Simulation summary

compound	space group	method	remark	formation energy [eV atom⁻¹]
Co3Pt4Sn4	P3m1, no. 156	DFT (LDA)	doubtful: it includes the strain energy of another functional's geometry	-0.19
ZnMn2S4	Fd-3m	PET-OMat-S (machine-learned potential)	-	-0.63
AuCrSe2	P-3m1, no. 164	DFT-PBE	-	-0.16
O6Si2Ti	C222, no. 21	MACE-MPA-0+D3(BJ) (machine-learned potential)	-	-3.01